Computed values

Formula  Symmetry  System  Theory  Remark  Result
α-Al₂O₃  -  defect pair of an yttrium atom occupying an aluminum lattice site and a magnesium atom occupying an aluminum lattice site (Y_{Al}–Mg_{Al}), charge 0, spin 1/2, about C1 symmetry, nucleus: O with 3 Al at 1.87 to 1.97 Å and 1 Mg at 2.30 Å, with the most spin  DD-PBE0 on HSE06 geometries  -  isotropic ¹⁷O hyperfine constant A_iso -57.8 MHz; A_dip(¹⁷O) (A∥ = A_iso + 2A_dip) -104 MHz; ¹⁷O quadrupole coupling constant -10.8 MHz; site spin magnetisation (Voronoi-cell integration) 0.643 electrons
monoclinic O₂Zr  P2₁/c  defect pair of a vacant oxygen site and a titanium atom occupying a zirconium lattice site (Va_{O}–Ti_{Zr}), charge 0, spin 1, on the O site with 3 Zr at a mean 2.09 Å, about C1 symmetry, nucleus: O with 4 Zr at 2.10 to 2.28 Å, 4.92 Å from the atom with the most spin  DD-PBE0 on HSE06 geometries  -  isotropic ¹⁷O hyperfine constant A_iso -2.85 MHz; A_dip(¹⁷O) (A∥ = A_iso + 2A_dip) -0.59 MHz; site spin magnetisation (Voronoi-cell integration) 0.008 electrons
ordered Hf₀.₅Zr₀.₅O₂  Pc  defect pair of the oxygen self-interstitial and a tungsten atom occupying a hafnium lattice site (Oᵢ–W_{Hf}), polar orthorhombic phase, Hf and Zr in alternate (001) planes, charge +1, spin 1/2, about C1 symmetry, nucleus: O with 1 W at 1.91 Å, 1 O at 1.97 Å, 1 Hf at 2.18 Å and 1 Zr at 2.46 Å, part of the defect, 1.97 Å from the atom with the most spin  DD-PBE0 on HSE06 geometries  this charge is never the stable one  isotropic ¹⁷O hyperfine constant A_iso -65.8 MHz; A_dip(¹⁷O) (A∥ = A_iso + 2A_dip) -59.9 MHz; site spin magnetisation (Voronoi-cell integration) 0.359 electrons
monoclinic HfO₂  -  defect pair of a tantalum atom occupying a hafnium lattice site and an aluminum atom occupying a hafnium lattice site (Ta_{Hf}–Al_{Hf}), charge +1, spin 1/2, about C1 symmetry, nucleus: O with 3 Hf at 2.03 to 2.16 Å, 2.76 Å from the atom with the most spin  PBEsol on HSE06 geometries  a lower, rearranged state exists  isotropic ¹⁷O hyperfine constant A_iso -6.13 MHz; A_dip(¹⁷O) (A∥ = A_iso + 2A_dip) -10.8 MHz; ¹⁷O quadrupole coupling constant 1.06 MHz; site spin magnetisation (Voronoi-cell integration) 0.068 electrons
β-Ga₂O₃  -  defect pair of a vacant gallium site and a sulfur atom occupying an oxygen lattice site (Va_{Ga}–S_{O}), charge 0, spin 1/2, on the Ga site with 4 O at a mean 1.84 Å and the O site with 3 Ga at a mean 1.87 Å, about C1 symmetry, nucleus: O with 3 Ga at 1.83 to 1.99 Å, 3.14 Å from the atom with the most spin  DD-PBE0 on HSE06 geometries  a lower, rearranged state exists  isotropic ¹⁷O hyperfine constant A_iso -4.85 MHz; A_dip(¹⁷O) (A∥ = A_iso + 2A_dip) -3.77 MHz; ¹⁷O quadrupole coupling constant 5.21 MHz; site spin magnetisation (Voronoi-cell integration) 0.022 electrons
antiferrodistortive O₃SrTi  -  gold atom occupying a titanium lattice site (Au_{Ti}), charge 0, spin 1/2, about C1 symmetry, nucleus: O with 1 Ti at 1.95 Å, 1 Au at 1.99 Å and 3 Sr at 2.63 to 2.81 Å, 1.99 Å from the atom with the most spin  PBEsol on HSE06 geometries  this charge is never the stable one; some of the distortion may be the host's own  isotropic ¹⁷O hyperfine constant A_iso -13.1 MHz; A_dip(¹⁷O) (A∥ = A_iso + 2A_dip) -4.44 MHz; ¹⁷O quadrupole coupling constant -7.52 MHz; site spin magnetisation (Voronoi-cell integration) 0.025 electrons
B4 OZn  -  defect pair of a sodium atom occupying a zinc lattice site and a silver atom occupying a zinc lattice site (Na_{Zn}–Ag_{Zn}), charge 0, spin 1, about Cs symmetry, nucleus: O with 3 Zn at 1.96 to 1.97 Å and 1 Ag at 2.13 Å, 2.13 Å from the atom with the most spin  PBEsol on HSE06 geometries  -  isotropic ¹⁷O hyperfine constant A_iso -2.86 MHz; A_dip(¹⁷O) (A∥ = A_iso + 2A_dip) 4.01 MHz; ¹⁷O quadrupole coupling constant 1.78 MHz; site spin magnetisation (Voronoi-cell integration) 0.108 electrons
HfSiO4  I41/amd  B on Si's site next to N on O's site, charge -1, spin 1/2, about Cs symmetry, nucleus: O with 1 Si at 1.62 Å and 2 Hf at 2.11 to 2.25 Å, 2.86 Å from the atom with the most spin, mean of 2 alike  PBEsol on HSE06 geometries  -  isotropic ¹⁷O hyperfine constant A_iso -1.90 MHz; A_dip(¹⁷O) (A∥ = A_iso + 2A_dip) -1.85 MHz; site spin magnetisation (Voronoi-cell integration) 0.010 electrons
rutile GeO2  P42/mnm  Rh on Ge's site, charge 0, spin 1/2, about D2h symmetry, nucleus: O with 3 Ge at 1.88 to 1.91 Å, 3.93 Å from the atom with the most spin, mean of 8 alike  HSE06  -  isotropic ¹⁷O hyperfine constant A_iso -0.62 MHz; A_dip(¹⁷O) (A∥ = A_iso + 2A_dip) -0.59 MHz; ¹⁷O quadrupole coupling constant 8.00 MHz; η 0.09; site spin magnetisation (Voronoi-cell integration) 0.002 electrons; integrated p spin density inside the atomic PAW sphere 0.002 electrons
wurtzite GaN  -  defect pair of an oxygen atom occupying a nitrogen lattice site and a lithium atom occupying a gallium lattice site (O_{N}–Li_{Ga}), charge 0, spin 1/2, about Cs symmetry, nucleus: O with 3 Ga at 1.95 to 1.97 Å and 1 Li at 2.01 Å, part of the defect, 3.49 Å from the atom with the most spin  PBEsol on HSE06 geometries  -  isotropic ¹⁷O hyperfine constant A_iso 0.37 MHz; A_dip(¹⁷O) (A∥ = A_iso + 2A_dip) -0.66 MHz; ¹⁷O quadrupole coupling constant 4.26 MHz; site spin magnetisation (Voronoi-cell integration) 0.003 electrons
periclase (MgO)  -  osmium atom occupying a magnesium lattice site (Os_{Mg}), charge +2, spin 1, about D4h symmetry, nucleus: O with 1 Os at 2.05 Å and 5 Mg at 2.14 to 2.21 Å, 2.05 Å from the atom with the most spin, mean of 4 alike  PBEsol on HSE06 geometries  -  isotropic ¹⁷O hyperfine constant A_iso -0.82 MHz; A_dip(¹⁷O) (A∥ = A_iso + 2A_dip) -4.79 MHz; ¹⁷O quadrupole coupling constant -4.30 MHz; site spin magnetisation (Voronoi-cell integration) 0.059 electrons
low quartz (O₂Si)  -  defect pair of potassium at an interstitial site and a magnesium atom occupying a silicon lattice site (Kᵢ–Mg_{Si}), charge 0, spin 1/2, about C1 symmetry, nucleus: O with 2 Si at 1.64 to 1.66 Å and 1 K at 2.77 Å, 5.01 Å from the atom with the most spin  PBEsol on HSE06 geometries  HSE06, which gave the structure, may spread the hole too far  isotropic ¹⁷O hyperfine constant A_iso -7.97 MHz; A_dip(¹⁷O) (A∥ = A_iso + 2A_dip) -2.38 MHz; ¹⁷O quadrupole coupling constant -5.36 MHz; site spin magnetisation (Voronoi-cell integration) 0.014 electrons